DFT results

[r2SCAN+D3(BJ)] stannite Cu2CdSnS4 (space group I-42m), Se substituting for S, 1 in 16: theoretical largest energy gap near the Fermi level = 0.430 eV, theoretical HOMO-LUMO gap = 0.288 eV; vs experiment: undoped Cu2CdSnS4 (tetragonal, I-42m): band gap = 1.38 eV